Simulation summary

[PBEsol] LiAgSO4 [I-4]: static permittivity = 6
[LDA] NaSrP [P6̄2m, no. 189]: volume = 24 Å³ per atom
[PBEsol] Fe₆AlGe [P4/mmm, no. 123]: transverse speed of sound in a polycrystal = 3.194 km/s, elastic Debye temperature = 470.5 K
[HSE06] CaLa₂Ru [R3̄m, no. 166]: volume = 36 Å³ per atom
[r2SCAN] CuZnGa [P6̄2m, no. 189], on the lattice of IrZnGa: mean distance to the nearest neighbour = 2.569 Å, mean distance from the Cu site to its 11 nearest neighbours = 2.691 Å
[LDA] In3AlPAs3 [Pmm2], at 4 GPa (remark: without LO-TO splitting): top optical phonon = 421 cm⁻¹
[HSE06] Cd₂Hg₂ZnS₅ [I4̄m2, no. 119], -1.5% biaxial strain in the (001) plane: volume = 24 Å³ per atom
[r2SCAN] Ta2W2Mo [C2/m] (remark: without LO-TO splitting): top optical phonon = 229 cm⁻¹